First-principles data

Calculations on Cu2V3 in I4/mmm, no. 139 with r2SCAN meta-GGA yield a volume of 12.8 Å³/atom.